Simulation summary

Crystal, Space group, Theory, Unit-cell edge length a [Å], Lattice constant c [Å], Crystal density [g/cm³], avg. NN distance rNN [Å], Average distance from Se to its 3 nearest neighbors [Å]
Li2PbGeSe4, #121, hybrid DFT (HSE06), 6.853, 8.137, 5.298, 2.515, 2.496